Calculated properties

intermediate of the gas-phase ligand exchange Sc(Me-amd)Cp2 + Si2H6 → ScHCp2 + CH3NC(CH3)N(CH3)SiH2SiH3, singlet, with both the old and the new bonds; Me-amd: N,N'-dimethylacetamidinate by ωB97X-D3(BJ) -> interatomic distance R(Sc-N) for the bond cleaved during the reaction 2.19 Å, Sc–N Mayer BO (bond cleaved in the reaction) 0.57, interatomic distance R(Si-H) for the bond cleaved during the reaction 1.53 Å, Si–H Mayer BO (bond cleaved in the reaction) 0.64, Sc–H separation for the bond created by the reaction 1.98 Å, Mayer bond order of the Sc–H bond formed in the reaction 0.31
the product complex of the gas-phase protolysis Sc(Me-amd)3 + HI → Sc(Me-amd)2I + HMe-amd, singlet; HMe-amd: N,N'-dimethylacetamidine, Me-amd: N,N'-dimethylacetamidinate by ωB97X-D3(BJ) -> interatomic distance R(Sc-N) for the bond cleaved during the reaction 2.26 Å, Sc–N Mayer BO (bond cleaved in the reaction) 0.39, interatomic distance R(H-I) for the bond cleaved during the reaction 2.54 Å, H–I Mayer BO (bond cleaved in the reaction) 0.15, Sc–I separation for the bond created by the reaction 2.83 Å, Mayer bond order of the Sc–I bond formed in the reaction 0.72
ScCl$_{2}$(H$_{2}$O)-NHSc(OH)$_{2}$(H$_{2}$O) cluster model of ScN at the second transition state of scandium–nitrogen bond scission by HF$_{2}$⁻ in aqueous medium, 3 further explicit waters, etchant at 1 mol/L, a path on which the metal first binds the new group; at this point: Sc-F forms by B3LYP-D4/C-PCM -> Sc-N bond distance (bond to the leaving group) 2.151 Å, imaginary frequency magnitude 113 1/cm, interatomic distance r(Sc-F) for the developing bond 2.896 Å, angle θ between the incipient bond and the bond to the leaving group (LG) 93 degrees
hydrolysis TS of the Sc-N bond in the ScN cluster model ScF$_{2}$(H$_{2}$O)-NHSc(OH)$_{2}$(H$_{2}$O), solvated in water, 3 further explicit waters, in pure water, hydrolysis; at this point: Sc-N breaks and H transfer by B3LYP-D4/C-PCM -> Sc-N bond distance (bond to the leaving group) 2.858 Å, imaginary frequency magnitude 151 1/cm
transition state of the gas-phase ligand exchange Sc(Me-amd)3 + BH3 → ScH(Me-amd)2 + BH2N(C(CH3)(NCH3))(CH3), singlet path, step 2 of 2; Me-amd: N,N'-dimethylacetamidinate by ωB97X-D3(BJ) -> interatomic distance R(Sc-N) for the bond cleaved during the reaction 2.34 Å, Sc–N Mayer BO (bond cleaved in the reaction) 0.28, interatomic distance R(B-H) for the bond cleaved during the reaction 2.93 Å, B–H Mayer BO (bond cleaved in the reaction) 0.05, Sc–H separation for the bond created by the reaction 1.88 Å, Mayer bond order of the Sc–H bond formed in the reaction 0.93
Sc(OH)$_{2}$(H$_{2}$O)-NHSc(OH)$_{2}$(H$_{2}$O) cluster model of ScN at the second transition state of scandium–nitrogen bond scission by HF$_{2}$⁻ in aqueous medium, 3 further explicit waters, etchant at 1 mol/L, a path on which the metal first binds the new group; at this point: Sc-F forms and Sc-O breaks by B3LYP-D4/C-PCM -> Sc-N bond distance (bond to the leaving group) 2.219 Å, imaginary frequency magnitude 109 1/cm, interatomic distance r(Sc-F) for the developing bond 2.585 Å, angle θ between the incipient bond and the bond to the leaving group (LG) 139 degrees
reactant complex of the gas-phase protolysis Sc(Me-amd)Cp2 + N2H4 → Sc(NH2NH)Cp2 + HMe-amd, singlet; HMe-amd: N,N'-dimethylacetamidine, Me-amd: N,N'-dimethylacetamidinate by ωB97X-D3(BJ) -> interatomic distance R(Sc-N) for the bond cleaved during the reaction 2.23 Å, Sc–N Mayer BO (bond cleaved in the reaction) 1.02, interatomic distance R(H-N) for the bond cleaved during the reaction 1.01 Å, H–N Mayer BO (bond cleaved in the reaction) 0.98, Sc–N separation for the bond created by the reaction 2.42 Å, Mayer bond order of the Sc–N bond formed in the reaction 0.39